Formula & Symmetry & Case & Functional & Remark & Surface energy [J/m2] \\
\hline
Ge2 Hf1 Ti1 (010) & Amm2, #38 & 3.8 Å thick layer & LDA & doubtful: it includes the strain energy of another functional's geometry & 2.16 \\